amorphous In-Ga-Zn oxide (In:Ga:Zn = 10:1:1), O atom (bonded to 3 In at 2.06 to 2.11 Å), defect-free, quenched sample 7 / r2SCAN (remark: such values missed their lab check; a learned potential made the glass) / C_Q(¹⁷O) 3.42 MHz / asymmetry parameter η of the electric field gradient tensor 0.73